Simulation summary

ZnSiN2 (No. 160) | mBJ | calculated energy gap 1.3 eV
AgInAsCl (No. 24), -1% biaxial strain in the (001) plane | HSE06@PBE | calculated energy gap 0.8 eV